Q: What does DFT (LDA) give for Nb4WMo5 (space group P4/mmm)?
A: The density of states within about 0.2 eV of the Fermi energy is 0.597 states/eV per atom.

Q: What does DFT-r2SCAN give for the (11-20) face of trigonal La3P2S (space group #164) (t_film = 6.3 Å)?
A: The density of states within about 0.2 eV of the Fermi energy is 0.420 states/eV per atom.

Task: estimate the DFT-HSE06 result for the (110) face of cubic AuPdCa2 (space group #225) (t_film = 10.0 Å).
Answer: density of states within about 0.2 eV of the Fermi energy 0.329 states/eV per atom

Q: What does DFT-HSE06 give for a (11-20) slab of PdBaAs (ca. 9 Å thick, outermost palladium exchanged for nickel)?
A: The density of states within about 0.2 eV of the Fermi energy is 0.602 states/eV per atom.